Calculated properties

DFT-PBEsol gives Sc2MnCdC [P4/mmm] (remark: not the ground state; doubtful) a cell volume per atom of 15.5 Å³/atom.
PET-MAD-S 1.6+D3(BJ) (machine-learned potential) gives PoBiBr [P3m1] (+2% uniaxial strain along [11-20]) a cell volume per atom of 35.4 Å³/atom.
DFT-r2SCAN gives Cd2Hg3S2Te3 [Imm2] (at a pressure of 6 GPa) a cell volume per atom of 23.4 Å³/atom.
DFT-PBEsol gives Cs2IrCl2Br4 [I4/mmm] a cell volume per atom of 31.4 Å³/atom.
DFT-PBEsol predicts that Y3Sc3Ga2N8 [R3m] has a cell volume per atom of 11.9 Å³/atom.
DFT-r2SCAN predicts that IrCoZn2 [P4/mmm] has a cell volume per atom of 13.0 Å³/atom.
SevenNet-0 (machine-learned potential) gives CeLaCd3Pb3 [P-4m2] ((100) plane strained biaxially by -1.2%) a cell volume per atom of 27.9 Å³/atom.
DFT-PBEsol gives TaNiPt [C2/m] (at a pressure of 6 GPa) a cell volume per atom of 14.2 Å³/atom.